DFT results

With r²SCAN with semicore states, we obtain for an O atom (bonded to 1 In, 1 Ga and 1 Zn at 1.85 to 2.14 Å) in InGaZnO4 in a low-density amorphous state at 5.24 g/cm³ (defect-free, melt-quenched sample 1) (remark: such values missed their lab check; a learned potential made the glass) a C_Q(¹⁷O) of 3.74 MHz. With B2GP-PLYP-D3(BJ)//ωB97X-D3(BJ), we obtain for dissociative electron attachment to gas-phase RhF yielding F⁻ and Rh (remark: not checked against measurements; a ground state's spin is unsure; an atom's spin-orbit lowering may be too small) a 0 K thermochemical limit for the reaction of 0.55 eV. With PBE0-D3(BJ)//ωB97X-D3(BJ), we obtain for dissociative electron attachment to gas-phase TaOF yielding TaO⁻ + F (remark: not checked against measurements) a 0 K thermochemical limit for the reaction of 4.99 eV. Calculations on O_i point defect near the interface of a-HfO2 on a-SiO2 (1.8 Å into the amorphous HfO2 from interface 2, bonded to 4 Hf at charge +2, bonded to 2 Hf + 1 Si at charge -2) with HSE06 (remark: one site in one model; includes a wider rearrangement of the stack; the defect moves or rebonds away from this site; not converged with the cell's size; its depth differs with its charge; this method missed its lab check) yield an ε(0/-2) − E_VBM, a-HfO2 of 1.59 eV, a CTL (0/-2) depth below the a-HfO2 CBM of 3.96 eV, an ε(0/-2) − E_VBM, a-SiO2 of 2.09 eV and a CTL (0/-2) depth below the a-SiO2 CBM of 5.39 eV. Calculations on an O vacancy with added NH near the interface of amorphous Al2O3 on amorphous InGaZnO4 (d_int = 0.7 Å (in a-InGaZnO4, from interface #2)) with HISS (remark: one site in one model; the passivant doesn't stay bonded at the defect; includes a wider rearrangement of the stack; the same calculation in HSE06 missed its lab check) yield an ε(+2/0) − E_VBM, a-InGaZnO4 of 1.96 eV. Calculations on one H2 molecule in hydrogen-containing amorphous carbon (36 at.% H, cell formula C96H54) with PBE0-D3(BJ) on r²SCAN+rVV10 geometries (remark: not checked against measurements; the glass is a bond-switching model) yield an E(host + gas) − E(host) − E(free gas) at the most stable site (median of 5 cells) of -0.14 eV. With rev-vdW-DF2//r²SCAN+rVV10, we obtain for the reaction [C2H3O2]* + MoCl5 → Cl* + [C2H3O2]MoCl4* at a full inhibitor layer of acetic acid (bound by AcOH + OH* → C2H3O2* + H2O; 4.5 per nm²), less one molecule per cell, on hydroxylated m-ZrO2(-111) with 4.5 × 10¹⁴ bridging OH/cm² (lateral cell area: 1.33 nm²) (remark: not checked against measurements; in the adsorbed product the ligand only bridges to the surface) an adsorbed-product state energy with respect to the isolated reactants of -0.93 eV. With HISS + transition-state theory with a kT/h prefactor, we obtain for a regular O atom near the interface of amorphous Al2O3 on β-Ga2O3(-201) (3.4 Å into the amorphous Al2O3 from interface 2, total charge +1, reaction: O-H → H on another O, sought towards the channel's middle) (remark: one path at one site in one model; not checked against measurements) a log10(kf/s⁻¹) with zero-point energy correction at 125 °C of 6.0 and a log10(kf/s⁻¹) with zero-point energy correction at 400 °C of 9.1. Calculations on the gas-phase reaction ReO3Me + HF → ReO3F + CH4 with PBE0-D3(BJ) (remark: not checked against measurements) yield an enthalpy of reaction at 298 K of -55.5 kJ/mol and a ΔrS(298 K, 1 bar) of -5 J/(mol K). With transition-state theory on r²SCAN+rVV10, we obtain for the etch step *Ga + *OH + HF(g) + H2O(g) → *Ga-F + H2O(g) + H2O(g) (HF turning OH into H2O, with H2O as the proton's relay) on GaAs(110), with one OH on each top Ga and one H on each top As (lateral cell area of 1.35 nm²) (remark: not checked against measurements; the products lie above the transition state; the surface is metastable, as it has a lower form) a log10(k/s⁻¹) from the adsorbed state at 25 °C of 10.2, a log10(k/s⁻¹) from the adsorbed state at 250 °C of 11.0 and a log10(k/s⁻¹) from the adsorbed state at 600 °C of 11.4. Calculations on an In atom (bonded to 6 O at 2.10 to 2.25 Å) in amorphous indium gallium zinc oxide with an atomic ratio of In:Ga:Zn = 2:2:1 (defect-free, melt-quenched sample 8) with LAK on r²SCAN geometries (remark: such values missed their lab check, which had only other elements; a learned potential made the glass) yield a ¹¹⁵In quadrupole coupling C_Q (eQV_zz/h) of 127 MHz. With r²SCAN+rVV10, we obtain for the reaction O-H* + AlMe2(OiPr) → O-AlMe2* + iPrOH (AlMe2(OiPr) = isopropoxodimethylaluminium) at a full inhibitor layer of acetic acid (bound by AcOH + OH* → C2H3O2* + H2O; 3.4 per nm²), less one molecule per cell, on amorphous SiO2 with 4.1 OH/nm² (lateral cell area: 1.45 nm²) (remark: one patch of a glass that a learned potential made; the slab has a lower form) a shorter of the two H-O distances involved in the reaction at the transition state of 1.08 Å, a d_long(H-O) of the reacting pairs at the TS of 1.42 Å, a shorter of the two Al-O distances involved in the reaction at the transition state of 1.80 Å and a d_long(Al-O) of the reacting pairs at the TS of 1.96 Å. With r²SCAN+rVV10, we obtain for AlMe2Cl adsorbed on θ-TaN(0001), with a full layer of NH in the places of the next N (associative (non-dissociative) adsorption at 1.12 nm⁻²) (remark: not checked against measurements; an idealized termination; counts from the monomer, though the vapour can be largely dimers) an Ead (negative values indicate attraction to the surface) of -1.23 eV. With HSE06-D3(BJ)//r²SCAN+rVV10, we obtain for the reaction O-H* + HfCl4 → O-HfCl3* + HCl at a full inhibitor layer of bis(dimethylamino)dimethylsilane (bound by SiMe2(NMe2)2 + H* → SiC4H12N* + C2H7N; 2.0 per nm²), less one molecule per cell, on amorphous TiO2 with 4.1 OH/nm² (lateral cell area: 1.46 nm²) (remark: not checked against measurements; from a constrained structure, not a true saddle; one patch of a glass that a learned potential made) an energy of the transition state with respect to the separated reactants of -1.55 eV, an activation energy Ea referenced to the adsorbed state of 0.50 eV and a TS energy on the inhibited surface relative to that on the uninhibited surface, each at its best site of 0.12 eV. Calculations on the reaction O-H* + (O)2HfCl2* → (O)3HfCl* + HCl (later ligand exchange; following O-H* + HfCl4 → O-HfCl3* + HCl and then O-H* + O-HfCl3* → (O)2HfCl2* + HCl; the grafted Hf is bonded to two O and two OH of the surface) on hydroxyl-covered α-Al2O3(0001) surface bearing 15.3 bridging OH groups nm⁻² (1.37 nm² slab cell) with rev-vdW-DF2//r²SCAN+rVV10 (remark: not checked against measurements) yield an energy change of reaction, final state = separated products of 1.14 eV, a reaction energy to the separated products at the best site found of 1.08 eV, an energy of reaction to the adsorbed products (desorption not included) of 0.87 eV and an energy of desorption of the gaseous product of 0.28 eV. Calculations on Mo_W–H_ad defect pair in a free-standing trigonal-prismatic (2H) WSe2 monolayer with HSE06 (remark: the same atoms are lower as another defect; such sites, shapes and spins missed their lab check) yield a nearest-neighbor Mo–Se distance in charge state -1 of 2.49 Å, a QB(Mo) at q = -1 of 0.94 e, a nearest-neighbor H–Se distance in charge state -1 of 1.59 Å, a H atom height h relative to the outer atomic plane of the sheet at charge -1 of 1.17 Å and a QB(H) at q = -1 of -0.18 e. With ωB97M-V with measured sublimation enthalpies, we obtain for the reaction Ru(CH2CHCH2)2(cod)(g) + 28 H2O(g) → Ru(s) + 14 CO2(g) + 39 H2(g) (cod: 1,5-cyclooctadiene) (remark: this method missed its lab check) a 298 K reaction enthalpy of 11.33 eV. With ωB97X-D3(BJ), we obtain for gaseous RhCl2⁺ (quintet, cation of: rhodium dichloride) (remark: a ground state's spin is unsure) an ω_1 (harmonic, 3 modes in ascending order) of 56 cm⁻¹, an ω_2 (harmonic, 3 modes in ascending order) of 421 cm⁻¹ and an ω_3 (harmonic, 3 modes in ascending order) of 484 cm⁻¹. Calculations on a free-standing 1.18 nm diameter [0001] nanowire of MoP in P-6m2 (24 atoms per repeat, as Mo12P12) with PBEsol on rescaled r²SCAN geometries (remark: not checked against measurements) yield an energy per atom relative to the bulk crystal at 0 K of 0.766 eV/atom and an excess energy per unit nominal surface area at 0 K of 2.54 J/m^2. Calculations on the association complex formed by WF6 and Al(CH3)2Cl in the gas phase before they exchange ligands to yield WClF5 and Al(CH3)2F (singlet state) with PW6B95-D3(BJ)//ωB97X-D3(BJ) (remark: not checked against measurements) yield an enthalpy relative to the separated reactants at 298 K of -23.0 kJ/mol. With r²SCAN+rVV10, we obtain for the reaction HfCpCl3 → C5H4Cl3Hf* + H* (by C-H scission; HfCpCl3 = trichloro(cyclopentadienyl)hafnium) at a full inhibitor layer of acetic acid (bound by AcOH → C2H3O2* + ½ H2; 7.4 per nm²) on pristine W(110) (lateral cell area: 1.48 nm²) (remark: not checked against measurements; from a constrained structure, not a true saddle; the inhibitors move aside, over an unknown barrier) an energy of the transition state with respect to the separated reactants of 4.71 eV, an activation energy Ea referenced to the adsorbed state of 5.30 eV and a TS energy on the inhibited surface relative to that on the uninhibited surface, each at its best site of 7.62 eV. Calculations on the electron-attachment-induced cleavage of vapor-phase MoF5 into neutral MoF4 and the atomic fluorine anion with ωB97M-V//ωB97X-D3(BJ) (remark: not checked against measurements) yield a 0 K thermochemical limit for the reaction of 0.62 eV. With a mean-field microkinetic model on rev-vdW-DF2 (worse than guessing on published processes), we obtain for the three-pulse thermal ALD process for Al3Ta with Ta(CH3)3Cl2 first, Al(CH3)2Cl second and H2 third on Al-terminated Al3Ta(110) (doses: 10 Pa for 2 s then 100 Pa for 10 s then 100 Pa for 10 s, with 5 s purges) (remark: this model missed its lab check; growth from the precursor alone may be false; the model has no sink for the precursor's carbon, so any that stays limits growth; saturation is unsure, as dense layers rebuild the surface; no growth of Al3Ta, with solid TaC favoured; that may be false, as this functional puts deposition too far uphill; not yet steady) a net per-cycle Al growth at 100 °C of -0.0059 atoms/nm², a net per-cycle Ta growth at 100 °C of 0.00 atoms/nm², a net per-cycle Al growth at 200 °C of 0.00 atoms/nm² and a net per-cycle Ta growth at 200 °C of 0.00 atoms/nm². Calculations on a Ga atom (bonded to 4 O; 2.01 Å from the defect) at an O vacancy (charge +2; the missing O was bonded to 3 Ga; nearest metals Ga at 1.9 Å, Ga at 2.0 Å, Ga at 2.1 Å, Ga at 2.7 Å and Ga at 2.9 Å) in amorphous Ga2O3 with r2SCAN (remark: not checked against measurements; a learned potential made the glass; without the cell's charged background, about 0.2 eV higher per unit of positive charge; with the core hole its sign may differ) yield an initial-state chemical shift of the Ga 1s binding energy from its mean in the defect-free film of 0.67 eV and a ΔEB(Ga 1s, initial state) with respect to the same site in the defect-free cell of 0.39 eV.